Crystal; Space group; Theory; Density of states at the Fermi level [per eV per atom]
LaFeSn2; P-1, triclinic; r2SCAN; 0.38
CuMg6ZnO8; P4/mmm, tetragonal; r²SCAN+U; 0.041
Ni2CuGa; Pmmn; r2SCAN; 0.42
La3Pd4Zn2; C2/m, monoclinic; r2SCAN; 0.62
Zr4ZnGa; I422, tetragonal; r2SCAN; 0.67
BaAuSnGe2; I4mm; r2SCAN; 0.24
Sc5In; Cm; r2SCAN; 0.74
V3Ir5; Amm2, orthorhombic; r2SCAN; 0.53
Hf2TaFe; P4/mmm; r2SCAN; 0.75
La2GaSi3; Pmm2, orthorhombic; r2SCAN; 0.55
CuHf2S4; Fd-3m, cubic; r2SCAN; 0.35
SrRh2Ir; R-3m, rhombohedral; r2SCAN; 1.06